Calculated properties

Ag2YLa (Amm2) | DFT (r2SCAN) | formation energy -0.27 eV per atom
ZnAuRhZr (I-4m2) | DFT-PBEsol | formation energy -0.58 eV per atom